Calculated properties

When Sn3Te4 (space group R-3m) is calculated with r2SCAN+rVV10, from the Fermi surface, the mean plasma frequency is 3.27 eV. We ran revTPSS on Ag3Pd4 (space group Immm, orthorhombic) and found that its energy of formation is -0.04 eV per atom.